Simulation summary

[r2SCAN with HSE06 band edges] MgSeO₄ (magnesium selenate) [Pnma], substitutional C impurity at the O site, 8d site (0.12, 0.05, 0.33): unpaired-electron count n_unp at a net charge of 0 = 0.00
[r2SCAN with HSE06 band edges] dolomite-type barium titanium borate [R-3], Ti interstitial (remark: further charges may be stable; The perfect crystal gains by a distortion that a defect or a carrier set off in another calculation, so it is probably unstable at 0 K, and these numbers are for the undistorted form): unpaired-electron count n_unp at a net charge of +2 = 2
[r2SCAN+rVV10 with HSE06 band edges] h-BN [P63/mmc], Al on B's site (remark: further charges may be stable): unpaired-electron count n_unp at a net charge of -1 = 1
[r2SCAN with HSE06 band edges] F1 O3 Ta1 Zn1 [P-1], O-site vacancy, on the 2i (0.24, 0.31, 0.5) site (remark: further charges may be stable): unpaired-electron count n_unp at a net charge of -2 = 2
[r2SCAN with HSE06 band edges] orthorhombic zinc silicon nitride, Si-site vacancy: unpaired-electron count n_unp at a net charge of -2 = 2
[r2SCAN with HSE06 band edges] cubic scandium(III) oxide [Ia-3], substitutional Al impurity at the Sc site, 8a (0, 0, 0): unpaired-electron count n_unp at a net charge of +2 = 0.00
[r2SCAN+rVV10 with HSE06 band edges] As2 K4 Zn1 [R-3m], Zn on the K site, Wyckoff position 6c at (0, 0, 0.38) (remark: further charges may be stable): unpaired-electron count n_unp at a net charge of +1 = 0.00, unpaired-electron count n_unp at a net charge of 0 = 1
[r2SCAN with HSE06 band edges] Al2 As1 P1 [P-4m2], P interstitial (remark: further charges may be stable): unpaired-electron count n_unp at a net charge of +3 = 0.00
[r2SCAN with HSE06 band edges] Mg1 O6 Sr2 U1 [P2₁/c], Mg on the U site: unpaired-electron count n_unp at a net charge of 0 = 2
[r2SCAN with HSE06 band edges] Ba4TiN4 [P-1], Si on N's site, site 2i at 0.08 0.64 0.14: unpaired-electron count n_unp at a net charge of 0 = 1
[r2SCAN+rVV10 with HSE06 band edges] AgVO₃·H₂O [Pnma], substitutional Mo impurity at the vanadium site: unpaired-electron count n_unp at a net charge of -1 = 2
[r2SCAN with HSE06 band edges] scheelite-type yttrium vanadate [I4₁/a], O-site vacancy: unpaired-electron count n_unp at a net charge of 0 = 2